Simulation summary

* thermally activated ALD of Ir on the (111) face of iridium by dosing (buta-1,3-diene)(cyclopentadienyl)iridium and then NH₃, doses: 10 Pa for 2 s then 100 Pa for 10 s, with 5 s purges: a mean-field microkinetic model on rev-vdW-DF2 (worse than guessing on published processes) (remark: this model missed its lab check; the model has no sink for the precursor's carbon, so any that stays limits growth; no growth of Ir, with solid C favoured; that may be false, as this functional puts deposition too far uphill; not yet steady) net Ir growth per cycle (100 °C) 0.0057 atoms/nm², net Ir growth per cycle (400 °C) 0.021 atoms/nm²